First-principles data

Task: estimate the HSE result for the silver titanium telluride Ag$_4$TiTe$_4$ (I-42m).
Answer: photon energy at which the absorption coefficient reaches 10 μm⁻¹ 2.141 eV, power reflection coefficient at 589 nm 33.53 %, refractive index at 589 nm 3.705, Im(ñ) at 589 nm 0.400, refractive index at 193 nm 2.217 and Im(ñ) at 193 nm 1.675

Q: What does LDA give for a (100)-oriented intermetallic Mo$_4$Cr$_3$ surface (I4/mmm) (6.0 Å film)?
A: The workfunction is 4.3 eV.

Q: What does r²SCAN+SOC give for intermetallic HfTiZn$_2$ (Fm-3m)?
A: The density of electronic states g(E) within roughly 0.4 eV on either side of the Fermi level is 0.534 states/eV per atom.

Q: What does GGA-PBEsol give for a (11-20)-oriented film of intermetallic SrIrNiZn (about 8 Å thick, with Co for the outermost Ir)?
A: The workfunction is 3.7 eV.

Task: estimate the SOGGA result for the (001) surface of Mg5In2Sn2 (C2/m) (18.5 Å film).
Answer: workfunction 3.7 eV

Task: estimate the r²SCAN result for a neutral C interstitial in Sc8Te (P-62m) (27-atom cell).
Answer: density of electronic states g(E) within roughly 0.4 eV on either side of the Fermi level 0.985 states/eV per atom

Task: estimate the r²SCAN result for a Pt substitutional on Au (PtAu) (next to 10 Au and 2 Cr) in intermetallic CrAu$_8$ (I4/mmm) (1 in 24).
Answer: cell length a 8.697 Å, c-axis length 4.099 Å, mean dopant–neighbour distance over the 12 closest atoms 2.879 Å and per-atom volume change ΔV/V$_0$ -0.650 %

Task: estimate the r²SCAN result for Zn substituting for Al (site 2 of 7) in InAl7As8 (R3m) (1 in 21).
Answer: energy of substitution 1.2 eV

Task: estimate the HSE result for the (10-10) surface of calcium iridium indium germanide Ca$_3$IrIn$_3$Ge$_2$ (P-62m) (12.6 Å film).
Answer: workfunction 3.2 eV

Q: What does mBEEF give for a W substitutional on Ti (WTi) (site 1 of 3) in Ti$_5$C$_3$Si$_2$ MAX phase (1 in 20)?
A: The density of electronic states g(E) within roughly 0.4 eV on either side of the Fermi level is 0.349 states/eV per atom.

Q: What does HSE give for the cesium rubidium chromium selenide Cs$_2$RbCr$_3$Se$_6$ (Cm)?
A: The average distance from Rb to its 6 nearest neighbors is 3.469 Å and the average distance from Cs to its 6 nearest neighbors is 3.488 Å.

Task: estimate the GGA-PBEsol result for Au substituting for Pt (11-fold site) in LaPt6Ge3Si (P-6m2) (1 in 18).
Answer: density of electronic states g(E) within roughly 0.4 eV on either side of the Fermi level 0.415 states/eV per atom